First-principles data

We ran SOGGA on Y2TaCo2 (Immm, #71) and found that its average volume per atom is 18.5 A^3/atom.
We ran HSE12 on NbRu2Mg (Fm-3m, #225) and found that its DOS within ~0.2 eV of E_F is 0.488 states/eV per atom and its average Fermi velocity is 6.048 10⁵ m/s.